Computed values

According to HSE06 on r2SCAN+rVV10 geometries, an m-ZrO2 (-101) slab in vacuum (P21/c, 5 cation layers) (before adsorption) (remark: not checked against measurements; the k-mesh can miss a band edge) has an EA (bulk band edge, mean of both faces) of 2.37 eV.
At the r2SCAN+rVV10 level, a slab model of the orthorhombic Pca21 Hf0.5Zr0.5O2 (111) surface (free-standing, 6 cation layers) (Ps along c, interleaved Hf and Zr atomic layers, nothing adsorbed) (remark: not checked against measurements; the k-mesh can miss a band edge) shows an electron affinity from the bulk CBM at the positive polar surface of 1.60 eV and a χ (bulk CBM, P⁻ surface) of 3.90 eV.
According to HSE06 on r2SCAN+rVV10 geometries, an m-HfO2 (011) slab in vacuum (P21/c, 8 cation layers) (relaxed in-plane lattice parameters, as-cut surface areas, clean surfaces) (remark: not checked against measurements; the k-mesh can miss a band edge) has an EA (bulk band edge, mean of both faces) of 1.46 eV.
At the one-shot HSE06 on r2SCAN+rVV10 orbitals and geometries level, a free-standing (001) film of 6 cation layers cut from α-PbO2-type (Pbcn) TiO2 (indexed on a 4.5 × 5.5 × 4.9 Å cell, bare) (remark: not checked against measurements; one-shot gaps come out too wide in this compound; the k-mesh can miss a band edge) shows an average electron affinity (EA) of the top and bottom surfaces of 3.45 eV and a calculated Eg (counting any surface states) of 4.5 eV.